Al₃N₂P in #44 by DFT-PBE => elastic Debye temperature 738.1 K
Hf₂PtNiSn₂ in #160 by DFT-PBEsol => elastic Debye temperature 309.2 K
CuAgIn2Se4 in I-4 by DFT (LDA) => elastic Debye temperature 207.5 K
NaAgLi₂S₂ in #115 by PET-OMAD-S (machine-learned potential) => elastic Debye temperature 262.3 K
Pt₃IrSi₄ in #8 by PET-OMat-S (machine-learned potential) => elastic Debye temperature 347.1 K
LaScNb2O8 in Cm by SevenNet-l3i5 (machine-learned potential) => elastic Debye temperature 410.7 K
GeSn₂N₄ in #122 by SevenNet-l3i5 (machine-learned potential) => elastic Debye temperature 437.0 K
Ga₂AsBr in #31 by MACE-MPA-0 (machine-learned potential) (remark: doubtful: it relaxed to a cell whose proportions differ from the given one's by over 8%) => elastic Debye temperature 172.4 K
SnPbSi₂Ge₄ in #82 by GFN1-xTB (tight binding) => elastic Debye temperature 264.5 K
Ca6SiCO2 in Fm-3m by MACE-MPA-0 (machine-learned potential) => elastic Debye temperature 482.5 K
Al2Ga2P3As in Amm2 by PET-OMat-S (machine-learned potential) => elastic Debye temperature 429.0 K
Sn₃PbSeS₃ in #123 by DFT-PBEsol => elastic Debye temperature 256.9 K
ordered YSc₀.₅In₁.₅Al₀.₅Ga₀.₅N₄ in #8 by PET-OMAD-S (machine-learned potential) => elastic Debye temperature 534.8 K
ordered In₀.₂Ga₀.₄Al₀.₄P in #44 by SevenNet-0+D3(BJ) (machine-learned potential) => elastic Debye temperature 335.5 K
TiSiN2O in Cc by MACE-MPA-0+D3(BJ) (machine-learned potential) (remark: doubtful: it relaxed to a cell whose proportions differ from the given one's by over 8%) => elastic Debye temperature 580.2 K
Sc₃Ta₃Ga₂N₂ in #38 by PET-OMAD-S (machine-learned potential) => elastic Debye temperature 384.1 K
CdZn₅Te₃Se₃ in #8 by PET-OMAD-S (machine-learned potential) => elastic Debye temperature 226.9 K
SrSn₂Pb in #123 by MACE-MPA-0 (machine-learned potential) => elastic Debye temperature 168.9 K
HfZrGeSiO8 in I-4 by DFT-PBEsol => elastic Debye temperature 590.2 K
Zn₃InAl₆ in #1 by MACE-MPA-0 (machine-learned potential) => elastic Debye temperature 209.4 K
ordered AlP₀.₂₅As₀.₅Sb₀.₂₅ in #65 by PET-OMat-S (machine-learned potential) => elastic Debye temperature 335.0 K
ordered Ga₀.₅In₀.₅As₀.₂₅Sb₀.₇₅ in #8 by DFT-PBEsol (remark: doubtful) => elastic Debye temperature 229.4 K
ordered InGa₀.₅Al₀.₅O₃ in #146 by SevenNet-l3i5 (machine-learned potential) => elastic Debye temperature 522.0 K
ordered Hf₀.₅Ti₀.₅Si₀.₅Ge₀.₅O₄ in #119 by MACE-MPA-0 (machine-learned potential) => elastic Debye temperature 526.8 K